Q: What does DFT (r2SCAN) give for Cu4Si2S4TeSe [Cm]?
A: The highest Γ-point phonon frequency of the simulation cell is 540.0 1/cm and the excess enthalpy over a mechanical mixture of Imm2 Cu2SiS2Se and Imm2 Cu2SiS2Te is 2.981 meV per atom.

Q: What does DFT (PBEsol) give for CaCuF6 [R-3] (+1.6% (0001) biaxial strain, out-of-plane dimension fixed) (remark: without LO-TO splitting)?
A: The maximum zone-center phonon frequency (no LO-TO splitting) is 548 1/cm.

Task: estimate the DFT (r2SCAN) result for Ga2AlAsSb2 [P3m1] (+0.75% uniaxial strain parallel to [0001]) (remark: without LO-TO splitting).
Answer: maximum zone-center phonon frequency (no LO-TO splitting) 329 1/cm

Q: What does rVV10 give for YAt3 [Cmcm]?
A: The formation energy from the elements is -1.33 eV per atom.

Q: What does DFT (PBEsol) give for BaCa2I6 [P-31m]?
A: The formation energy from the elements is -1.86 eV per atom.

Task: estimate the DFT (r2SCAN) result for KLaGeF6 [P3].
Answer: single-crystal elastic constant C13 19.10 GPa, single-crystal elastic constant C33 94.49 GPa, single-crystal elastic constant C44 18.86 GPa, VRH Poisson's ratio 0.264, polycrystalline longitudinal sound velocity 4.066 km/s and transverse sound velocity v_t of the polycrystalline aggregate 2.303 km/s

Task: estimate the DFT (r2SCAN) result for Al4BAs5 [R3m].
Answer: average volume per atom 21.1 Å^3/atom

Q: What does DFT (PBEsol) give for MgZn2SeTe2 [P3m1] (+1.2% uniaxial strain parallel to [0001])?
A: The calculated direct gap E_g,dir is 0.456 eV.

Q: What does DFT (LDA) give for Cu2InAlSe4 [I-4] (biaxially strained by +1.5% in the (001) plane)?
A: The lowest optical-branch frequency at the BZ center (negative for an imaginary mode) is 60.29 1/cm.

Task: estimate the DFT (PBEsol) result for Ti5Pd [P4/mmm].
Answer: lowest optical-branch frequency at the BZ center (negative for an imaginary mode) 89.86 1/cm

Q: What does hybrid DFT (HSE06) give for LuTiNO2 [I212121]?
A: The crystal density is 7.979 g/cc, the average nearest-neighbor distance is 2.016 Å, the a-axis length is 5.375 Å, the b-axis length is 5.457 Å, the c-axis lattice parameter is 7.629 Å and the average distance from the Lu site to its 5 nearest neighbors is 2.276 Å.

Task: estimate the r2SCAN+SOC result for L10 VPt.
Answer: electronic density of states near the Fermi level (within about 0.4 eV) 0.749 states/eV per atom